Calculated properties

* VOTe (#59): DFT-HSE06 calculated band gap 0.00 eV
* BaSn (#63): DFT-r2SCAN calculated band gap 0.00 eV